First-principles data

According to LDA, Mg6CrWN8 in Cm (remark: doubtful: it includes the strain energy of another functional's geometry) has a mixing enthalpy with respect to C2/m Mg3CrN4 and C2/m Mg3WN4 of 12.80 meV/atom.
According to HSE, the (10-10) surface of Ni7Cu2 in P-62m (5.9 Å film) (remark: doubtful) has an E_vac − E_F of 4.26 eV.
At the PET-OMAD-S (machine-learned potential) level, SrPt2Si in P6222 shows an elastic stiffness coefficient c44 of 52.03 GPa, a ν_H of 0.344, a polycrystalline P-wave velocity of 4.168 km s⁻¹, a transverse sound velocity v_t of the polycrystalline aggregate of 2.035 km s⁻¹ and a Θ_D (elastic) of 251.5 K.
At the r²SCAN level, a manganese atom occupying a titanium lattice site (Mn_Ti) (site 2 of 3) in rhombohedral Hf4Ti3C3N4 in R3m (16.7% Mn doping) shows a DOS within ~0.4 eV of E_F of 0.286 states/eV per atom, a degree of spin polarisation around E_F of 11.66 %, a net spin magnetic moment per cell of 4.626 μB and a maximum local spin moment of 4.108 μB.
At the PBEsol+U+SOC level, monoclinic NaNiO2 in P21/c shows a magnetic moment per atom of 0.25 μ_B/atom.
At the HSE level, a chlorine atom occupying a sulfur lattice site (Cl_S) (site 1 of 2) in triclinic InPS2Se2 in P1 (on 1 of 12 sublattice sites) (remark: doubtful: a label or description may not fit the structure that was computed) shows a mean separation between the doped site and its nearest neighbour (NN) of 2.390 Å.
According to HSE, a monoclinic Cs2HfCl4Br2(010) slab in C2/m (14.7-Å-thick slab) has an E_vac − E_CBM of 2.52 eV.
At the HSE03 level, a gallium atom occupying a gold lattice site (Ga_Au) in tetragonal BaCa2Au2 in I4/mmm (on 1 of 10 sublattice sites) shows a DOS within ~0.4 eV of E_F of 0.669 states/eV per atom.
At the rVV10 level, a two-dimensional crystal of orthorhombic WSTe in Imm2 (1-layer slab) shows a calculated E_g of 1.19 eV.
At the r²SCAN level, a (10-10) film of CdO (about 13 Å thick) shows an E_vac − E_CBM of 5.28 eV.
At the r²SCAN level, a tetragonal TaNb7(100) slab in I4/mmm (4.6-Å-thick slab) shows an E_vac − E_F of 4.47 eV.
At the LDA level, trigonal Cd3Zn3Se2Te4 in P3m1 shows a calculated energy gap between occupied and unoccupied states of 0.182 eV.
At the optB88-vdW level, the (010) surface of Sr3Al2Ge2 in Immm (12.0 Å film) (remark: doubtful: it includes the strain energy of another functional's geometry) shows a surface formation energy of 1.06 J/m².
At the HSE level, a nitrogen atom occupying a sulfur lattice site (N_S) (5-fold site) in orthorhombic Mn2SnS4 in Cmmm (on 1 of 16 sublattice sites) (remark: doubtful: it includes the strain energy of another functional's geometry) shows an energy of substitution of 3.57 eV.
According to r²SCAN, the (010) surface of Hf3Rh2CuGaAl2 in Amm2 (12.4 Å film) has a surface formation energy of 2.32 J/m².
At the r²SCAN level, a neutral magnesium-on-calcium antisite defect (Mg_Ca) in orthorhombic CaMg4Rh in Pmma (periodic cell with 24 atoms) (remark: doubtful: the result may have an error that comes from the set-up or the analysis) shows an average outward movement of the atoms coordinating the defect site of 0.040 Å.